Simulation summary

r2SCAN+rVV10 run on polar orthorhombic Pca21 phase of ZrO₂ in which aluminum replaces 6.25% of the cations, filling consecutive cation planes normal to c one at a time, and 1.56% of the oxygen atoms are removed for charge balance, fully relaxed (zero stress), Zr₃₀Al₂O₆₃ supercell, single ferroelectric domain, Voigt axes 1 ∥ long lattice vector and 3 ∥ P counted from fluorite (remark: not checked against measurements) finished: piezoelectric modulus e33 = -1.57 C/m2, piezoelectric modulus e31 = -1.89 C/m2, piezoelectric modulus e32 = -1.74 C/m2, piezoelectric modulus e15 = -0.29 C/m2, piezoelectric modulus e24 = 0.68 C/m2
one-shot HSE06 on r2SCAN+rVV10 orbitals and geometries run on freestanding Hf₀.₅Zr₀.₅O₂ membrane with (101) faces and 6 cation layers, derived from the tetragonal P42/nmc polymorph, hkl w.r.t. the 3.6 × 3.6 × 5.2 Å cell, planes alternately Hf and Zr, clean surfaces, 1 Be_Hf and 1 V_O in a 45 Å² lateral cell, dopants at the film centre (remark: not checked against measurements; the doped film is only metastable; the k-mesh can miss a band edge) finished: ionization energy of the surface with the higher vacuum level = 7.89 eV, ionisation potential referenced to the lower of the two faces' vacuum levels = 7.51 eV, electron affinity (EA) at the higher-vacuum-level face = 2.44 eV, electron affinity χ at the face with the lower vacuum level = 2.07 eV, computed bandgap energy (counting any surface states) = 5.44 eV
HSE06 run on wurtzite AlN [P63mc], Ga on Al's site next to Hf on Al's site, charge 0, spin 1/2, about C1 symmetry, nucleus: N with 4 Al at 1.87 to 1.90 Å, 3.56 Å from the atom with the most spin finished: a_iso(¹⁴N) = 25.6 MHz, ¹⁴N anisotropic hyperfine constant b (A∥ = a + 2b) = 1.78 MHz, atomic spin population (Voronoi partitioning) = 0.050 electrons, local s-channel spin population (PAW-sphere projection) = 0.008 electrons, p-projected spin magnetization within the atom's PAW sphere = 0.022 electrons
r2SCAN run on aluminum (111) (clean starting surface, added oxygen coverage 1.2 nm⁻²), recoil ejection of Al from the surface, kick along the outward normal to Al, 9 Al-Al and 1 Al-O bonds to the surface, 0.76 Å below the highest atom, 0.83 nm² cell at 0 K (remark: this method missed its lab check on differences between elements' cohesive energies) finished: neutral Al removal energy at frozen geometry = 4.95 eV
HSE06-D3(BJ)//r2SCAN+rVV10 with a ωB97M-V cluster correction run on amorphous SiO₂ terminated with free OH groups at 1.4 per nm², etch step (*O)3Si(OH) + HF(g) + NH3(g) → (*O)2SiF(OH) + *OH + NH3(g) (HF breaking the Si-O back bond, with NH3 as the proton's relay), Si site with initial Si-O bond lengths of 1.62, 1.64, 1.64 and 1.66 Å, cleavage of the 1.66 Å bond, 1.45 nm² surface cell (remark: r2SCAN+rVV10 missed its lab check on barriers; a higher saddle may lie on the way; one patch of a glass that a learned potential made; one site of one small amorphous model; the barrier may be largely the molecule's release from another site; the saddle may be that of another motion; the surface is metastable, as it has a lower form) finished: intrinsic activation barrier (referenced to the adsorbed reactants) = 1.19 eV, E(TS) − E(separated reactants) = -0.81 eV, reverse activation energy relative to the adsorbed products = 1.99 eV
r2SCAN + one-dimensional multiphonon theory with HSE06 coupling run on Si2N2O [Cmc21], P on Si's site, net spin 0 μB at charge +1 and 1 μB at charge 0 (remark: one charge is never the lowest (negative U); from an extrapolated curve; other routes probably dominate; such values missed their lab check badly, and real capture can be far faster) finished: direct multiphonon electron capture cross-section at 300 K, charge state +1 = 1.2e-15 cm²
HSE06 run on wurtzite GaN, complex of a Ga vacancy and an interstitial F atom, spin state with total moment 1 μB for defect charge -1 and 0 μB for defect charge -2 (remark: such values missed their lab check) finished: FWHM at 0 K of the luminescence from electron capture by a centre of charge -1 = 0.41 eV
r2SCAN on HSE06 geometries run on alpha-Al₂O₃ [R-3c, #167], complex of Al-site La and an O vacancy, charge -1, spin 1/2, about C1 symmetry, nucleus: La with 9 O at 2.21 to 3.03 Å, part of the defect and with the most spin finished: atomic spin population (Voronoi partitioning) = 0.346 electrons
ωB97M-V/SMD//B3LYP-D4 run on the aqueous cleavage of the Ge-O bond of Ge(OH)3-OSiH3 (a cluster model of SiGe's oxide) by H3PO4, no further explicit waters, etchant at 1 mol/L, an alternative to the lowest path found, associative path (remark: this method missed its lab check) finished: effective activation Gibbs energy at 25 °C (maximum rise above the lowest preceding minimum, reactants included) = 49.6 kJ mol⁻¹
rev-vdW-DF2 on r2SCAN+rVV10 geometries run on non-crystalline SiOCN with 11 atom % H (represented by Si₄₀O₄₀N₁₈C₁₀H₁₄), reaction Si-N + CH3OH → Si-OCH3 + H-N of one molecule with one Si-N bond, one reaction site chosen for its low-lying saddle point, scissile bond 1.74 Å, target Si with a first shell of 1 O and 3 N, leaving N shared by 3 Si at 110° and 115° to the scissile bond (remark: the same calculation in r2SCAN+rVV10 missed its lab check on reaction energies; the glass is a bond-switching model; the attacked bond doesn't fully break) finished: product-state energy with the free molecule plus empty glass as the zero of energy (negative = more stable) = -0.19 eV
DD-PBE0 on HSE06 geometries run on monoclinic Ga₂O₃, Ga-site As, charge +1, spin 1/2, on the Ga site with 4 O at a mean 1.84 Å, about Cs symmetry, nucleus: Ga with 6 O at 1.93 to 2.07 Å, 3.35 Å from the atom with the most spin, mean of 2 alike (remark: this charge is never the stable one; the isotropic part lacks core polarization) finished: isotropic hf interaction constant a of ⁶⁹Ga = 35.4 MHz, ⁶⁹Ga anisotropic hyperfine parameter b (A∥ = a + 2b) = 2.76 MHz
r2SCAN on HSE06 geometries run on BN [F-43m], Si on B's site next to a vacancy of B, charge 0, spin 1, about Cs symmetry, nucleus: B with 4 N at 1.50 to 1.58 Å, 3.09 Å from the atom with the most spin, mean of 2 alike finished: ¹¹B nuclear quadrupole coupling eQV_zz/h = -0.63 MHz, atomic spin population (Voronoi partitioning) = -0.008 electrons
HSE06 run on Al vacancy near the interface of Si₃N₄ on polar Al₀.₂₅Ga₀.₇₅N surfaces, depth 3.9 Å in Al₀.₂₅Ga₀.₇₅N, interface 2 = N-polar (000-1) Al₀.₂₅Ga₀.₇₅N meeting Si₃N₄, 4 N nearest neighbours (remark: one site in one model; a metastable level; the defect moves or rebonds away from this site; this method missed its lab check) finished: E(+2/+1) − EV, with EV of amorphous Si₃N₄ = 0.52 eV, (+2/+1) charge transition level below the CBM of amorphous Si₃N₄ = 3.92 eV
r2SCAN run on diffusion of Zr within the plane of the Σ3 (112)/[1-10] symmetric tilt GB of FCC Cu (remark: this method missed its lab check) finished: migration barrier of the Zr_Cu–V_Cu complex in the [1-10] direction = 0.79 eV, migration barrier of the Zr_Cu–V_Cu complex in the [11-1] direction = 1.42 eV, migration activation energy Em of interstitial(cy) Zr parallel to [1-10] = 0.86 eV, migration activation energy Em of interstitial(cy) Zr parallel to [11-1] = 1.39 eV
r2SCAN + T-matrix and Boltzmann transport run on B4 ZnO, interstitial Fe atom, orientation-averaged, defect charge +3, spin moment 5 μB, concentration 1·10²⁰ cm⁻³, neglecting scattering by free electrons and holes (remark: this method missed its lab check on dopants that give free carriers; the defect's scattering is probably a little low; leaves out scattering by the defect's spin or reorientation) finished: lattice thermal conductivity at 300 K with defect scattering from force-constant changes only (defect mass neglected) = 20.1 W/(m K)
r2SCAN on r2SCAN+rVV10 geometries run on a free-standing (101) film of 6 cation layers cut from rutile (P42/mnm) GeO2, 2×1 cell, with 6 H2O taken up on each face per 46 Å² cell (remark: the same calculation in r2SCAN+rVV10 missed its lab check) finished: E_surf (mean of both faces, relative to the crystal and free H2O at 0 K) = -0.84 J m-2, energy of adsorption on the initially bare film, per H₂O (negative when energetically favoured) = -1.268 eV
r2SCAN + T-matrix and Boltzmann transport run on zincblende AlP, P-site B, neutral charge state, spin moment 2 μB, defect density 1×10²⁰ cm⁻³ (remark: this method missed its lab check; leaves out scattering by the defect's spin or reorientation; rough, as its electronic state depends on the k-points) finished: mean inverse phonon lifetime at 1 THz from the defect mass difference alone = 0.018 ns⁻¹, mean inverse phonon lifetime at 1.5 THz from the defect mass difference alone = 0.094 ns⁻¹, mean inverse phonon lifetime at 2 THz from the defect mass difference alone = 0.31 ns⁻¹, mean inverse phonon lifetime at 3 THz from the defect mass difference alone = 1.9 ns⁻¹, mean inverse phonon lifetime at 4 THz from the defect mass difference alone = 9.0 ns⁻¹, mean inverse phonon lifetime at 6 THz from the defect mass difference alone = 27 ns⁻¹
PBEsol run on bare (110)-oriented Mo, band of the antisymmetric C-H stretch of CH3 bonded to In and Mo (one mode per cell) at the reacting site after the step InMe3 → InMe2* + Me*, supercell cross-section 1.1 nm² (remark: the product may have lower forms) finished: mean bond length ⟨r⟩ of the stretching bonds = 1.103 angstrom
LAK on r2SCAN geometries run on amorphous indium gallium zinc oxide with an atomic ratio of In:Ga:Zn = 3:2:1, Zn atom (bonded to 4 O; 2.88 Å from the defect) at an O vacancy holding one H (charge -1; as H on metal; the missing O was bonded to 2 In, 1 Ga and 1 Zn; nearest metals Ga at 1.6 Å, In at 2.1 Å, In at 2.2 Å, Zn at 2.9 Å and Zn at 3.0 Å) (remark: such values missed their lab check; a learned potential made the glass; it may ionize in a larger cell; metals trap two of the electrons, and in HSE06 such forms are almost never as stable as charge +1) finished: QCC C_Q for Zn-67 = -15.3 MHz
r2SCAN run on a-InGaZnO₄ (cooling rate 270 K/ps), O atom (bonded to 1 In, 1 Ga and 1 Zn; 2.74 Å from the defect) at two interstitial H from a split H2 (charge 0; as one H on metal and a hydroxyl; the metals nearest to either H are Zn at 1.7 Å, In at 2.1 Å, Zn at 2.5 Å, Zn at 2.5 Å and In at 2.7 Å) (remark: not checked against measurements; a learned potential made the glass; with the core hole its sign may differ) finished: initial-state contribution to the O 1s binding energy shift from the average over O atoms in the defect-free film = 0.01 eV, initial-state O 1s core-level binding energy shift relative to the same atom in the defect-free structure = -0.35 eV
HSE06 run on zinc-blende GaP [F-43m], Ta on Ga's site, net spin 0 μB at charge +2 and 1 μB at charge +1 (remark: such values missed their lab check) finished: FWHM at 0 K of the luminescence from electron capture by a centre of charge +2 = 0.15 eV
DD-RSH-CAM run on cubic ordered Mg₀.₁₂₅Zn₀.₈₇₅Se [F-43m, #216], Zn-site Cd, ordered-alloy cell, site 4b, Se coordination number 4, mean interatomic distance to these Se atoms 2.47 Å finished: single stable charge state of the dopant = 0.00 e
PBEsol on HSE06 geometries run on monoclinic HfO₂, complex of Hf-site La and an interstitial Li atom, spin-1/2 center with charge +1 and roughly C1 symmetry finished: total net spin on hafnium atoms = -0.02 electrons, total net spin on lanthanum atoms = 0.02 electrons, total net spin on lithium atoms = 0.00 electrons, total net spin on oxygen atoms = 1.01 electrons
r2SCAN run on Ca-doped tetragonal (P42/nmc) ZrO₂ with Ca on 6.25% of cation sites and compensating vacancies on 3.12% of O sites, film constrained in plane to the (111) net of the polar phase, biaxially strained by 0%, own lowest-energy orientation, alloy modeled by one Zr₃₀Ca₂O₆₂ SQS (remark: the same calculation in r2SCAN+rVV10 missed its lab check; the tetragonal cell is distorted, and is tetragonal only on average) finished: average low-frequency dielectric constant at constant strain = 44.8, static εzz at fixed strain, z along the film normal and the fourfold axis at about 55° to z = 38.7, smallest principal component of the clamped static dielectric tensor = 23.3, intermediate principal value of the clamped static dielectric tensor = 40.2, highest principal component of the static clamped-strain permittivity = 70.9
r2SCAN run on Cl substituting for Si at the Σ9 (221)[1-10] symmetric tilt grain boundary in fluorite CoSi2, substituting for Si 2.0 Å from the boundary plane, one solute atom per 1.27 nm² (remark: not checked against measurements) finished: segregation energy relative to a substitutional site in bulk CoSi₂ (negative = favorable segregation) = -0.83 eV
r2SCAN with half a core hole run on amorphous indium gallium zinc oxide with an atomic ratio of In:Ga:Zn = 1:1:4, O atom (neighbours Ga at 1.87 Å (which has 4 O), Ga at 1.91 Å (5 O), Zn at 2.02 Å (4 O)), pristine structure from quench run 6, 1 eV line broadening, absolute energy scale set by the measured peak of ZnO (remark: not checked against measurements; a learned potential made the glass) finished: cross section at the 1st of 3 maxima in the O K-edge NEXAFS spectrum = 1.19 Mb, O K-edge XAS intensity at the top of peak 2 of 3 (as a cross section) = 1.22 Mb, photoabsorption cross-section σ at the 3rd of 3 O K-edge peaks = 0.67 Mb
r2SCAN+rVV10 run on bare Ru(0001), band of the antisymmetric C-H stretch of CH3 bonded to three Ru (2 modes per cell) at the reacting site after the step SiMe3* → SiMe2* + Me* (earlier: SiMe3(NMe2) dissociates at its bond to NMe2), 1.0 nm² cell (remark: such values missed their lab check in r2SCAN+rVV10; the product may have lower forms) finished: intensity-weighted mean harmonic frequency = 2858 cm-1, Morse-estimated fundamental ν01 = 2713 cm-1, harmonic frequency with H replaced by D = 2109 cm-1
r2SCAN+rVV10 run on Si₀.₅Ge₀.₅(100), with OH on each dimer's Si and H on its Ge, on alternate sides of the row, band of the skeletal bend at Hf bonded to three N and O (mixed with the torsion of CH3 bonded to N; skeletal bend at N bonded to two C and Hf; one mode per cell) at the reacting site after the step O-H* + Hf(NMe2)4 → O-Hf(NMe2)3* + HNMe2, supercell cross-section 1.2 nm² (remark: one random arrangement of the alloy; the product may have lower forms) finished: harmonic frequency = 312 cm-1, harmonic frequency with H replaced by D = 274 cm-1
B3LYP-D4/C-PCM with 12 explicit outer waters run on aqueous [Bi(C6H5O2)(H2O)7]²⁺, dodecahedral, singlet, ligand bound by 1 phenolic O, protonated at phenolic O; ligand, in any protonation state: catecholate finished: d_mean(Bi–O_phenolic) = 2.305 angstrom, ⟨r(Bi–OH2)⟩ = 2.579 angstrom, number of solute–H···OH₂ hydrogen bonds to the outer waters = 12, hydrogen-bond number NHB (donor: outer waters, acceptor: solute) = 5
HSE06 run on bixbyite In2O3 [Ia-3], Ag on In's site, charge -1, spin 1/2, on the In site with 6 O at a mean 2.19 Å, about C2 symmetry, nucleus: In with 6 O at 2.14 to 2.24 Å, 3.77 Å from the atom with the most spin, mean of 2 alike (remark: the sign means little, as η is near 1) finished: ¹¹⁵In nuclear quadrupole coupling constant = 84.5 MHz, electric field gradient asymmetry parameter = 0.94
ωB97M-V//r2SCAN+rVV10 run on GaF₃(01-12) with an extra GaF₃ formula unit, reaction Ga(NMe2)* + F* + Ga(NMe2)3(g) → Ga(NMe2)2* + GaF(NMe2)2(g) at the added Ga atom (originally bonded to 6 F), 2.01 nm^2 surface supercell (remark: not checked against measurements; a state may be metastable) finished: energy change on ligand uptake = -1.04 eV
r2SCAN run on a-In-Zn-O (cation ratio In:Zn = 1:3), O atom (bonded to 1 In and 3 Zn; 3.32 Å from the defect) at interstitial H (charge +1; as a hydroxyl; nearest metals Zn at 2.3 Å, Zn at 2.4 Å, In at 2.7 Å, Zn at 2.9 Å and Zn at 3.2 Å) (remark: such values missed their lab check; a learned potential made the glass; includes a lasting rearrangement of the glass) finished: electric quadrupole coupling constant C_Q of the O-17 nucleus = -2.44 MHz, quadrupolar asymmetry parameter ηQ = 0.53